First-principles data

r2SCAN+rVV10 run on PbO in Pnma, orthorhombic, -3% (100) biaxial strain (remark: doubtful) finished: d_max from Pb to its first coordination shell = 2.441 angstrom
r2SCAN+rVV10 run on CdPb3SSe3 in Imm2, orthorhombic finished: d_max from Pb to its first coordination shell = 3.038 angstrom
hybrid DFT (HSE06) run on Sn3Pb3SeS5 in Cm, monoclinic, -0.75% (100) biaxial strain finished: d_max from Pb to its first coordination shell = 2.803 angstrom, lattice strain Δd/d0 of the (100) planes = 0.444 %
hybrid DFT (HSE06) run on Sn2CdPbSe4 in C2/m, monoclinic, +3% (010) biaxial strain finished: d_max from Pb to its first coordination shell = 3.166 angstrom, lattice strain Δd/d0 of the (010) planes = -1.943 %
DFT (r2SCAN) run on PbZrCaO5 in P-1, triclinic finished: d_max from Pb to its first coordination shell = 2.390 angstrom
DFT (r2SCAN) run on Sn2PbZnP3Sb in P1, triclinic, -1% (100) biaxial strain finished: d_max from Pb to its first coordination shell = 2.965 angstrom, lattice strain Δd/d0 of the (100) planes = 1.338 %
DFT (r2SCAN) run on PbO2 in C2/m, +2% uniaxial strain along [010] finished: d_max from Pb to its first coordination shell = 2.214 angstrom, mean ε_trans = -0.924 %
DFT (r2SCAN) run on PbSn4S2Se3 in Imm2, orthorhombic, at a pressure of 3 GPa finished: d_max from Pb to its first coordination shell = 3.017 angstrom, volumetric change = -6.577 %
DFT (r2SCAN) run on CdPb3Se4 in C2/m, monoclinic, -2.25% (010) biaxial strain finished: d_max from Pb to its first coordination shell = 3.138 angstrom, lattice strain Δd/d0 of the (010) planes = 2.214 %
DFT (r2SCAN) run on SnPb3S4 in C2/m, monoclinic, +0.75% (001) biaxial strain finished: d_max from Pb to its first coordination shell = 3.012 angstrom, lattice strain Δd/d0 of the (001) planes = -0.531 %
DFT (r2SCAN) run on PbCO2Cl in C2/m, monoclinic, +2% (010) biaxial strain (remark: doubtful: two programs disagree under PBEsol) finished: d_max from Pb to its first coordination shell = 2.812 angstrom
hybrid DFT (HSE06) run on PbCl2 in P2_1/m, monoclinic, +1% (100) biaxial strain finished: d_max from Pb to its first coordination shell = 3.114 angstrom, lattice strain Δd/d0 of the (100) planes = -1.001 %
DFT (PBEsol) run on PbAg2Br4 in C2/m, monoclinic, +0.75% (010) biaxial strain finished: d_max from Pb to its first coordination shell = 3.028 angstrom, lattice strain Δd/d0 of the (010) planes = -0.692 %
hybrid DFT (HSE06) run on SnPb2S3 in Immm, orthorhombic, +0.5% (010) biaxial strain finished: d_max from Pb to its first coordination shell = 3.014 angstrom, lattice strain Δd/d0 of the (010) planes = -0.126 %
r2SCAN+rVV10 run on Pb2SnO4 in P1, triclinic finished: d_max from Pb to its first coordination shell = 2.255 angstrom
DFT (r2SCAN) run on ordered Ba0.5Sr0.5Pb2Te3 in C2/m, monoclinic, uniaxial strain ∥ [010]: -3.6% finished: d_max from Pb to its first coordination shell = 3.352 angstrom, mean ε_trans = 1.183 %